WC predicts that orthorhombic Hf1 O8 Si1 Sn2 (No. 65) (on the lattice of Sn2GeSiO8) has a computed bandgap energy of 2.79 eV.
PET-OMAD-S (machine-learned potential) gives orthorhombic Al3 Hf1 Ir3 Mg3 Zr2 (No. 44) an aggregate shear-wave velocity V_S of 2.296 km/s and an elastic Debye temperature θ_D of 302.3 K.
DFT-PBEsol predicts that rhombohedral Al2 In5 P7 (No. 160) has a single-crystal elastic constant C13 of 40.63 GPa, a single-crystal elastic constant C33 of 136.0 GPa, a single-crystal elastic constant C44 of 30.82 GPa, a ν_VRH of 0.289, a H_V (empirical estimate) of 5.317 GPa and a longitudinal acoustic velocity (polycrystalline average) of 5.321 km/s.
PET-MAD-S 1.6 (machine-learned potential) predicts that Cu3In (I4/mmm) has an E_f of 0.02 eV atom⁻¹.